Relaxed structures from a DFT study of the recoil ejection of O from the surface of bare tetragonal SrTiO3(001), TiO2-ended

They can include metastable forms, forms that only their symmetry keeps from distorting, and reference structures, such as a clean host or a free molecule. Many lattices were held, and may come from another functional. Learned potentials proposed many of the starting structures, and made any amorphous part.

A slab (64 O, 16 Sr and 24 Ti atoms), relaxed in r2SCAN with the first 40 atoms held:
104
Lattice="11.0046 0 0 0 11.0046 0 0 0 21.8" pbc="T T F"
O 1.368 1.44 2.019
O 4.113 1.425 2.011
O 6.871 1.44 2.019
O 9.615 1.425 2.011
O 1.376 4.192 2.007
O 4.133 4.176 2
O 6.878 4.192 2.007
O 9.636 4.176 2
O 1.368 6.943 2.019
O 4.113 6.928 2.011
O 6.871 6.943 2.019
O 9.615 6.928 2.011
O 1.376 9.694 2.007
O 4.133 9.679 2
O 6.878 9.694 2.007
O 9.636 9.679 2
Ti 2.747 2.672 2.094
Ti 8.249 2.672 2.094
Ti 5.495 5.42 2.092
Ti 10.997 5.42 2.092
Ti 2.747 8.175 2.094
Ti 8.249 8.175 2.094
Ti 5.495 10.922 2.092
Ti 10.997 10.922 2.092
Sr -0.001 2.709 3.84
Sr 5.502 2.709 3.84
Sr 2.739 5.46 3.839
Sr 8.241 5.46 3.839
Sr -0.001 8.211 3.84
Sr 5.502 8.211 3.84
Sr 2.739 10.963 3.839
Sr 8.241 10.963 3.839
O 5.492 0.015 3.94
O 10.994 0.015 3.94
O 2.755 2.787 3.94
O 8.257 2.787 3.94
O 5.492 5.518 3.94
O 10.994 5.518 3.94
O 2.755 8.289 3.94
O 8.257 8.289 3.94
O 1.509 1.292 5.9
O 7.011 1.291 5.9
O 4.279 1.576 5.908
O 9.781 1.576 5.908
Ti 2.747 2.669 5.911
Ti 8.249 2.668 5.911
O 1.245 4.046 5.918
O 6.748 4.046 5.918
O 3.976 4.326 5.926
O 9.478 4.326 5.926
Ti 5.471 5.423 5.912
Ti 10.974 5.423 5.912
O 1.509 6.794 5.9
O 7.012 6.794 5.9
O 4.279 7.078 5.908
O 9.781 7.078 5.908
Ti 2.747 8.171 5.911
Ti 8.249 8.171 5.911
O 1.245 9.548 5.918
O 6.748 9.548 5.918
O 3.976 9.828 5.926
O 9.478 9.828 5.926
Ti 5.471 10.925 5.912
Ti 10.974 10.925 5.912
O 0.01 0.024 7.881
O 5.513 0.024 7.881
O 2.76 2.755 7.881
O 8.262 2.755 7.881
O 0.01 5.526 7.881
O 5.513 5.526 7.881
O 2.76 8.257 7.881
O 8.262 8.257 7.881
Sr 5.474 2.727 7.993
Sr 10.976 2.727 7.993
Sr 2.708 5.473 7.99
Sr 8.21 5.473 7.99
Sr 5.474 8.229 7.993
Sr 10.976 8.229 7.993
Sr 2.708 10.975 7.99
Sr 8.21 10.975 7.99
Ti 2.669 2.737 9.742
Ti 8.171 2.737 9.742
Ti 5.417 5.492 9.741
Ti 10.92 5.492 9.742
Ti 2.669 8.24 9.742
Ti 8.171 8.24 9.742
Ti 5.417 10.994 9.741
Ti 10.92 10.994 9.742
O 1.43 1.377 9.838
O 4.18 1.371 9.842
O 6.932 1.377 9.838
O 9.682 1.372 9.842
O 1.446 4.139 9.833
O 4.198 4.112 9.826
O 6.949 4.139 9.833
O 9.7 4.112 9.826
O 1.43 6.879 9.838
O 4.18 6.874 9.842
O 6.932 6.879 9.838
O 9.682 6.874 9.842
O 1.446 9.641 9.833
O 4.198 9.615 9.826
O 6.949 9.641 9.833
O 9.7 9.614 9.826
